When orthorhombic KNa₃C₄N₄ [Fmm2] is calculated with vdW-DF3-opt1, the effective mass of electrons is 1.74 m_0.